Within r2SCAN+SOC, a (110)-oriented surface of Nb$_{3}$MoRu (space group Cmcm, no. 63) (8.7 Å thin film) is found to have a calculated bandgap energy of 0.00 eV.
Within HSE06, a (110)-oriented surface of Nb$_{5}$Ir$_{4}$Pd (space group P4/mmm, no. 123) (8.0 Å thin film) is found to have a calculated bandgap energy of 0.00 eV.
In experiments on bulk Au0.5Pt0.5 (alloy), the band gap is 0 eV (metallic, no gap). Within HSE06, a (110)-oriented surface of PtAu (space group P4/nmm, no. 129) (7.9 Å thin film) is found to have a calculated bandgap energy of 0.00 eV.
Within HISS, a (110)-oriented surface of Fe$_{2}$CoPtNi$_{2}$ (space group P4mm, no. 99) (3.6 Å thin film) is found to have a calculated bandgap energy of 0.00 eV.
CdHg$_{4}$ZnS$_{6}$ (space group Cm, no. 8) was studied in HSE06, where its calculated bandgap energy equals 1.01 eV.
Within r2SCAN+rVV10, a (10$\bar{1}$1)-oriented surface of Ni$_{2}$H (space group P$\bar{3}$m1, no. 164) (9.6 Å thin film) is found to have a calculated bandgap energy of 0.00 eV.
Within v2-sregTM, a (010)-oriented surface of Sc$_{6}$Te$_{3}$SeS$_{2}$ (space group C2/m, no. 12) (11.6 Å thin film) is found to have a calculated bandgap energy of 0.00 eV.
Within HSE06, Ag4TeO5 (space group I4/m) is found to have a calculated bandgap energy of 0.87 eV.